{"compound": "glassy Y2Si2O7", "system": "one Ne atom, at one cell's bottleneck, in a ring of 3 Y, 2 Si and 5 O atoms, centred 1.42 Å from the nearest atom of the undisturbed glass, closest contact Ne to O 2.32 Å, at the transition state", "method": "r2SCAN+rVV10", "remark": "a learned potential made the glass; bonds of the glass change", "neon partial charge from Bader analysis [e]": -0.04, "maximum displacement d_max of any glass atom [angstrom]": 1.12, "deformation energy of the glass [eV]": 0.73, "residual strain energy E_strain after removing the gas [eV]": 0.12}